Simulation summary

An H atom (neighbours Zn at 1.58 Å (which has 3 O), Ga at 1.99 Å (4 O); nearest O at 2.45 and 2.46 Å) at an O vacancy holding one H (charge -1; as H on metal; the missing O was bonded to 1 Ga and 3 Zn; nearest metals Zn at 2.0 Å, Ga at 2.0 Å, In at 2.1 Å, Zn at 2.8 Å and Ga at 2.9 Å) in amorphous InGaZnO₄ quenched at 3 K/ps was studied in DFT-r2SCAN (remark: such values missed their lab check, which had only other elements; a learned potential made the glass; metals trap two of the electrons, and in HSE06 such forms are almost never as stable as charge +1), where its electric quadrupole coupling constant C_Q of the ²H nucleus equals 0.056 MHz and its quadrupole asymmetry parameter η equals 0.41.